| formula | case | theory | remark | result |
|---|---|---|---|---|
| non-crystalline In-Zn oxide of metal composition In:Zn = 1:1 | O atom (bonded to 3 Zn at 1.93 to 1.97 Å), undefected host, quenched structure no. 1 | r²SCAN with semicore states | such values missed their lab check; a learned potential made the glass | NQCC C_Q for ¹⁷O 4.48 MHz |
| amorphous HfO2 with 5.0 HBr nm⁻² adsorbed on the clean surface | periodic surface cell, 1.20 nm² in area | r²SCAN+rVV10 | a rebuilt layer, which a real surface needn't reach; one patch of a glass that a learned potential made | mean net Bader charge before modification, lifted surface O atoms bonded to 1 added H atoms -1.32 e; average Bader charge after modification on lifted surface O bonded to 1 added H -1.30 e; average length of the intact O–Hf back bonds before surface modification (lifted surface O bonded to 1 added H) 2.060 Å; average post-modification O–Hf bond distance over the unbroken backbonds of lifted surface O coordinated to 1 added H 2.134 Å |
| reaction Cu(hfac)(cod)* + H* → Cu(cod)* + Hhfac* on Al-terminated θ-CuAl2(001) | Hhfac: hexafluoroacetylacetone (enol), cod: 1,5-cyclooctadiene, hfac: hexafluoroacetylacetonate | optB88-vdW//rev-vdW-DF2 | this method puts whole depositions too far uphill; a bond is so stretched that an adsorbate may be little more than its pieces | ΔE_rxn (species adsorbed separately) -0.64 eV |
| CH3CHC(O)CHCHCHCH adsorbed on the Rh (111) facet | - | rev-vdW-DF2 | this method missed its lab check | reaction energy to form it from the gases CH4, H2O and H2 5.50 eV |
| amorphous oxide with a metal composition of In:Ga:Zn = 2:3:1 | O atom (neighbours Ga at 1.82 Å (which has 3 O), Zn at 1.97 Å (4 O), In at 2.26 Å (6 O); 1.74 Å from the defect) at an O vacancy (charge 0; the missing O was bonded to 1 In, 1 Ga and 1 Zn; nearest metals Ga at 1.4 Å, Zn at 2.0 Å, In at 2.0 Å, In at 3.3 Å and Zn at 3.4 Å) | HSE06 ΔSCF on r²SCAN geometries | not checked against measurements; a learned potential made the glass | O 1s chemical shift in binding energy, referenced to the average of all O sites in the defect-free film -0.67 eV |
| Sc(cyclo[CCHCHCHCH])Cp2 adsorbed on Al/Sc-terminated Al3Sc(111) | - | RPBE//rev-vdW-DF2 | the same calculation in rev-vdW-DF2 missed its lab check; the surface itself rearranges | formation energy referenced to solid Sc and gas-phase CH4 and H2 17.14 eV |
| Ir(111), with a quarter layer of O in fcc hollows (2×2) | Hf atom (bonded to 4 Cl, and to O of the surface) of intact adsorbed HfCl4, coverage 0.98 per nm² | r²SCAN ΔSCF on r²SCAN+rVV10 geometries | not checked against measurements; less sure for a transition metal in a compound | Hf 4f7/2 CLS relative to Hf coordinated to 4 Cl in an isolated HfCl4 molecule, with the pre-adsorption surface work function added -2.37 eV; Hf 4f7/2 binding-energy shift excluding final-state relaxation, with the pre-adsorption surface work function added (reference: Hf bonded to 4 Cl in gas-phase HfCl4) 0.05 eV; final-state (FS) term of the Hf 4f7/2 CLS (ref. Hf bound to 4 Cl in HfCl4 gas, adsorbate-free surface WF added) -2.42 eV |
| alpha-Al2O3 | complex formed by the aluminum vacancy and a nitrogen-on-oxygen substitution (V_Al–N_O), charge -3, spin 1/2, about C1 symmetry, nucleus: Al with 1 N at 1.82 Å and 5 O at 1.89 to 2.01 Å, 1.82 Å from the atom with the most spin | HSE06 | the isotropic part lacks core polarization | smallest-magnitude principal component of A(²⁷Al) -38.2 MHz; ²⁷Al principal hyperfine constant Aii (middle in magnitude) -40.0 MHz; largest-magnitude principal value of the ²⁷Al hyperfine tensor -41.9 MHz |